DFT results

| Crystal | Symmetry | Theory | Band gap's slope at 300 K (by vibrations at a fixed lattice) [meV/K] | Band gap's zero point shift (by vibrations at a fixed lattice) [meV] | Band gap's shift at 300 K (by vibrations at a fixed lattice) [meV] |
|---|---|---|---|---|---|
| MgCdTe2 | Pmn21 | r2SCAN | -0.54 | -59 | -192 |